Simulation summary

PtTiF7 (C2/c); HSE06+D3; calculated band gap 2.7 eV
NiSc2Se5 (P21/m, #11); r²SCAN+rVV10; calculated band gap 0.0 eV
SrCu2RhN3 (Pmm2, #25); r2SCAN meta-GGA; calculated band gap 0.0 eV
GeS2 (Cc, #9); r²SCAN+rVV10; calculated band gap 2.1 eV [experiment: GeS2 (amorphous): optical gap = 3.07 eV]